ωB97M-V//ωB97X-D3(BJ) run on gas-phase dissociative ionization e⁻ + MoCp(CO)2(NO) → MoCp(CO)2 + NO⁺ + 2 e⁻ (remark: not checked against measurements; far from the other functionals) finished: thermodynamic energy threshold E_thr at 0 K = 12.43 eV
r2SCAN on r2SCAN+rVV10 geometries run on pristine surface of amorphous InGaZnO4, surface Zn atom (bonded to H and 3 O; 1.4 Å below the adsorbate-free surface's top heavy atom) beside reacted SiH3(NiPr2) (split into C6H16NSi (on Ga and O) and H (on Zn)), surface coverage 0.86 nm⁻² (remark: one small patch, and a learned potential made the glass; other products may be lower) finished: ground-state partial charge on Zn from Bader analysis = 1.05 e, Bader atomic charge q(Zn) in the core-hole final state, hole charge counted = 1.66 e
optB88-vdW//rev-vdW-DF2 run on CN adsorbed on N/Ti-terminated TiN(100), A = 1.07 nm² (remark: not checked against measurements) finished: average formation energy ΔE_form per adsorbed species at 6.5 adsorbates/nm², with gaseous CH4, NH3 and H2 as references = 2.58 eV, average formation energy ΔE_form per adsorbed species at 8.4 adsorbates/nm², with gaseous CH4, NH3 and H2 as references = 2.73 eV, average formation energy ΔE_form per adsorbed species at 10.2 adsorbates/nm², with gaseous CH4, NH3 and H2 as references = 3.04 eV, average formation energy ΔE_form per adsorbed species at 11.2 adsorbates/nm², with gaseous CH4, NH3 and H2 as references = 3.21 eV
LAK on r2SCAN geometries run on In-Zn-O in the amorphous phase (In:Zn at. ratio 1:2), O atom (bonded to 1 In and 2 Zn; 1.58 Å from the defect) at interstitial H (charge +1; as a hydroxyl; nearest metals Zn at 2.4 Å, Zn at 2.6 Å, Zn at 2.6 Å, In at 2.7 Å and In at 2.8 Å) (remark: such values missed their lab check; a learned potential made the glass) finished: ¹⁷O C_Q = -3.79 MHz
rev-vdW-DF2 run on single Co adatom on bare CoSi2(111), ending in a Si-Co-Si trilayer (remark: the same calculation in r2SCAN+rVV10 missed its lab check on metal adatoms) finished: adatom adsorption energy E_ads (gas-phase atom as zero, negative if bound) = -5.572 eV
transition-state theory on PBEsol with r2SCAN+rVV10's prefactor run on single Mo adatom on the Ta(110) surface whose outermost layer is one-quarter In (remark: not checked against measurements; the added element's arrangement is assumed; the prefactor is assumed, and may be tenfold off) finished: exchange rate per path with a surface atom at 25 °C = 0.0016 s⁻¹, exchange rate per path with a surface atom at 100 °C = 2.3 s⁻¹, exchange rate per path with a surface atom at 250 °C = 9000 s⁻¹, exchange rate per path with a surface atom at 400 °C = 900000 s⁻¹
r2SCAN with semicore states run on non-crystalline In–Ga–Zn oxide with [In]:[Ga]:[Zn] = 2:1:2, Zn atom (bonded to 4 O at 1.90 to 2.12 Å), non-defective cell, melt-quench realization 4 (remark: such values missed their lab check; a learned potential made the glass) finished: C_Q(⁶⁷Zn) = 22.4 MHz
RPBE on rescaled r2SCAN geometries run on W in No. 229, fluorine diffusing interstitially (remark: not checked against measurements) finished: migration barrier for 3D diffusion without ZPE correction = 0.32 eV, Em for 3D diffusion (incl. r2SCAN ZPE) = 0.29 eV
HSE06 hybrid DFT run on monoclinic (P21/c) ZrO2 with Y on 6.25% of the cation sites and Nb on 6.25% of the cation sites, stress-free, one quasi-random Zr28Y2Nb2O64 cell (remark: not checked against measurements) finished: average high-frequency dielectric constant ε∞ = 4.54
ωB97X-D3(BJ) run on gaseous SiF2I2⁺, doublet, cation of: difluorodiiodosilane finished: Hirshfeld charge of the silicon atom = 0.52 e, Hirshfeld charge per F atom = -0.13 e, Hirshfeld charge per I atom = 0.36 e, Hirshfeld spin density on Si = 0.01, Hirshfeld ρs per F atom = 0.00, Hirshfeld ρs per I atom = 0.50
rev-vdW-DF2 run on Cu(P(CH3)3) adsorbed on Al-terminated θ-CuAl2(001) precovered with 10.9 Al per nm², A = 1.46 nm² finished: shortest Cu-Al distance (adsorbate Cu, surface Al) = 2.51 angstrom, d_Cu–P of the adsorbed species = 2.27 angstrom, d_C–P of the adsorbed species = 1.83 angstrom
r2SCAN-D4/SMD//B3LYP-D4 with 12 explicit outer waters run on aqueous-phase ligand exchange [Zn(C2H4NO2)(H2O)4]⁺ + C2H4NO2⁻ → [Zn(C2H4NO2)2(H2O)2] + 2 H2O, ligand, in any protonation state: glycinate (remark: the same calculation in ωB97M-V/SMD missed its lab check; the method's mean absolute error on like measurements is 1.9 log units) finished: base-10 logarithm of the binding constant K at 25 °C = 3.0
r2SCAN meta-GGA run on non-crystalline In–Ga–Zn oxide with [In]:[Ga]:[Zn] = 2:1:3, Zn atom (bonded to 4 O; 3.94 Å from the defect) at an O vacancy holding one H (charge -1; as H on metal; the missing O was bonded to 1 In, 2 Ga and 1 Zn; nearest metals Ga at 1.3 Å, In at 1.7 Å, Zn at 2.7 Å, Ga at 3.1 Å and Zn at 3.3 Å) (remark: such values missed their lab check; a learned potential made the glass; metals trap two of the electrons, and in HSE06 such forms are almost never as stable as charge +1) finished: C_Q(⁶⁷Zn) = 24.8 MHz, quadrupole asymmetry parameter η = 0.53
ωB97M-V/SMD//B3LYP-D4 with 12 explicit outer waters run on the aqueous equilibrium [Co(H2O)6]²⁺ + C2H4NO2⁻ ⇌ [Co(C2H4NO2)(H2O)4]⁺ + 2 H2O, ligand, in any protonation state: acetohydroxamate (remark: this method missed its lab check; the method's mean absolute error on like measurements is 1.8 log units) finished: base-10 logarithm of the binding constant K at 25 °C = 7.9, standard Gibbs free energy of reaction at 25 °C = -44.8 kJ mol⁻¹
r2SCAN meta-GGA run on non-crystalline In–Ga–Zn oxide with [In]:[Ga]:[Zn] = 5:1:3, O atom (bonded to 1 In, 1 Ga and 2 Zn; 3.48 Å from the defect) at interstitial H (charge +1; as a hydroxyl; nearest metals In at 2.5 Å, In at 2.7 Å, Zn at 2.8 Å, In at 2.9 Å and In at 3.0 Å) (remark: not checked against measurements; a learned potential made the glass; without the cell's charged background, about 0.2 eV higher per unit of positive charge; with the core hole its sign may differ) finished: initial-state ΔBE(O 1s) vs. the O mean in the defect-free film = -0.09 eV, O 1s binding energy shift without final-state effects, relative to the same atom in the absence of the defect = 0.00 eV
r2SCAN meta-GGA run on sinoite (Si2ON2), cerium substituting for silicon (CeSi) (remark: the spin is unsure) finished: no. of unpaired electrons for defect charge +1 = 1, no. of unpaired electrons for defect charge 0 = 0.0, no. of unpaired electrons for defect charge -1 = 1, no. of unpaired electrons for defect charge -3 = 1, on-site magnetic moment of Ce in the -1 charge state, integrated over the PAW sphere = 0.97 Bohr magnetons, on-site magnetic moment of Ce in the -3 charge state, integrated over the PAW sphere = 0.97 Bohr magnetons
rev-vdW-DF2//r2SCAN+rVV10 run on native cobalt oxide, modelled as wurtzite CoO(0001) with 5.7 bridging OH/nm², MoO2Cl2 adsorbed, supercell area of 1.40 nm² (remark: not checked against measurements; includes a rearrangement of the surface; this method nearly closes the oxide's gap) finished: ΔE_ads for the molecularly adsorbed state (negative = stable) = -2.64 eV
ωB97M-V//r2SCAN+rVV10 run on a-HfO2 with a surface OH coverage of 6.7 per nm², reaction [C6H5S]* + Hf(NMe2)4 → NMe2* + [C6H5S]Hf(NMe2)3 (Hf(NMe2)4 = tetrakis(dimethylamido)hafnium) at a full inhibitor layer of benzenethiol (bound by PhSH + OH* → C6H5S* + H2O; 4.2 per nm²), supercell area of 1.19 nm² (remark: not checked against measurements; from a constrained structure, not a true saddle; one patch of a glass that a learned potential made) finished: saddle-point energy relative to the isolated reactants = 1.22 eV, surface reaction barrier starting from the adsorbed state = 2.05 eV
RPBE//r2SCAN+rVV10 run on fluorinated bixbyite In2O3(111), with 3.4 F per nm², reaction In(acac)* + 2 F* → In vacancy + InF2(acac)(g) at a top In atom (originally bonded to 3 O and 3 F), 1.78 nm² cell (remark: not checked against measurements; a state may be metastable) finished: etch product desorption energy = 2.51 eV
scalar-relativistic CCSD(T) run on isolated neutral Mn–Pt atom pair, lowest state found, E(AB) − E(A) − E(B) (remark: not checked against measurements) finished: interaction energy ΔE_int at 0.3 Å = 10703.7 eV, interaction energy ΔE_int at 0.35 Å = 7102.9 eV, interaction energy ΔE_int at 0.9 Å = 244.3 eV
ωB97X-D3(BJ) run on the gas-phase ligand exchange SiHCl3 + SiH(CH3)3 → SiH2Cl2 + SiCl(CH3)3 finished: Si–Cl interatomic distance for the bond that reacts in the first reactant = 2.03 angstrom, Si–Cl Mayer bond order in the first reactant (reacting bond) = 1.22, atomic charge of Si in the first reactant from Hirshfeld population analysis = 0.35 e, r(Si-H) for the reacting bond of reactant 2 = 1.49 angstrom, Si-H Mayer BO (reacting bond, reactant 2) = 0.94, Hirshfeld charge on Si in the second reactant = 0.36 e
PBE0-D3(BJ) on r2SCAN+rVV10 geometries run on amorphous AlN, reaction Al-N + HF → Al-F + H-N of one molecule with one Al-N bond, at one 1.99 Å bond picked as typical, with the attacked Al bonded to 4 N, and the leaving N to 4 Al at angles of 102°, 103° and 126° to the bond (remark: the same calculation in r2SCAN+rVV10 missed its lab check on reaction energies; a learned potential made the glass; other bonds change too; the search is unsure in glasses with a metal; the molecule falls apart with no barrier) finished: energy of reaction from the separated gas molecule and glass, negative when energetically favored = -0.51 eV
B2GP-PLYP-D3(BJ)//ωB97X-D3(BJ) run on the gas-phase dissociative ionization e⁻ + InMe3(SMe2) → InMe3⁺ + Me2S + 2 e⁻ (remark: not checked against measurements) finished: thermodynamic energy threshold E_thr at 0 K = 8.56 eV
RPBE//rev-vdW-DF2 run on the reaction Al(CH3)3Cl* + RuCl3* → Al(CH3)2Cl* + Ru(CH3)Cl3* on Ru(0001) (remark: this method puts whole depositions too far uphill; a bond is so stretched that an adsorbate may be little more than its pieces) finished: ΔEr (each adsorbed species calculated separately) = 0.11 eV
DFT (PBEsol) run on α-cristobalite SiO2(101) surface with 4.9 single silanol groups per nm², band of the Si-O stretch of OH bonded to Si (mixed with the bend of OH bonded to Si; motion of the slab's own bonds; the lower in wavenumber of 2 such; 2 modes per cell) at the reacting site before the step O-MoCl4* + H2O → O-MoCl3(OH)* + HCl (earlier: MoCl5 binds at O-H and loses Cl as HCl), simulation cell of 1.6 nm² (remark: not checked against measurements) finished: IR intensity per cell with the field normal to the surface = 33 km/mol
r2SCAN+rVV10 run on vacuum-separated ZrO2 (110) slab containing 16 cation layers and constructed from the monoclinic structure (space group P21/c), clean surface (remark: not checked against measurements; the k-mesh can miss a band edge) finished: energy from the valence band maximum to the vacuum level (average of both surfaces) = 6.05 eV, electron affinity E_vac − EC (avg. of both sides) = 1.93 eV, calculated Eg (counting any surface states) = 4.1 eV
HSE06 ΔSCF run on HfO2/nitrided SiO2 on Si(001), Si atom (bonded to 4 O at 1.60 to 1.64 Å; 2.4 Å into the amorphous SiO2 from the SiO2/HfO2 interface nearest the channel's lower face) in a stack (remark: atoms' shifts narrowly missed their lab check; one small model of the interface; the frozen core made Si's shifts 12% too large in test molecules; includes this model's interface dipole) finished: Si 2p core-level shift with respect to the mean binding energy in the silicon interior = 3.40 eV
DD-PBE0 on HSE06 geometries run on hexagonal GaN, complex formed by a vacant gallium site and iron substituting for gallium (VGa–FeGa), charge -3, spin 5/2, about C1 symmetry, nucleus: Ga with 4 N at 1.93 to 1.96 Å, 3.18 Å from the atom with the most spin (remark: the isotropic part lacks core polarization) finished: isotropic hyperfine parameter a(⁶⁹Ga) = 6.37 MHz, axial hyperfine coupling constant b of ⁶⁹Ga (with A∥ = a + 2b) = 0.89 MHz
r2SCAN+rVV10 run on non-crystalline RuO2 skin on Ru(0001) carrying 3.8 OH groups per nm² (native oxide of ruthenium, modelled), reaction O-H* + MoOCl4 → O-MoOCl3* + HCl, supercell area of 1.57 nm² (remark: not checked against measurements; one patch of a glass that a learned potential made; other bonds change too) finished: reaction energy with the products still adsorbed, referenced to the separated reactants = -2.17 eV, reaction energy to the fully separated products, referenced to the separated reactants = -1.65 eV, gaseous product desorption energy = 0.52 eV
rev-vdW-DF2 run on gaseous C3H6Cl6Si3 (SMILES Cl[Si]1(Cl)C[Si](Cl)(Cl)C[Si](Cl)(Cl)C1), from the crystal with space group P-1, 2 formula units per primitive cell finished: dipole moment = 2.15 D, lowest harmonic vibrational frequency = 49 cm-1, mean bond length ⟨d(Si–Cl)⟩ = 2.060 angstrom, mean bond length ⟨d(Si–C)⟩ = 1.868 angstrom
PBEsol ΔSCF on r2SCAN+rVV10 geometries run on clean RuAl(110) surface, C atom (in C5H5Mg; bonded to H, 2 C and Mg; one of 5 alike) of reacted MgCp2 (split into C5H5Mg (on Al and Ru) and C5H5 (on Ru)), surface coverage 1.00 nm⁻² (remark: not checked against measurements; other products may be lower; a charge-transfer final state, so the main line may lie higher) finished: core-level C 1s binding-energy shift (relative to C bonded to H, 2 C and Mg in gaseous MgCp2, after adding the adsorbate-free surface's work function) = -0.98 eV
rev-vdW-DF2 run on the reaction SiClI3* → SiClI2* + I* on Si-terminated NiSi2(111) (remark: not checked against measurements) finished: ΔEr (each adsorbed species calculated separately) = -1.27 eV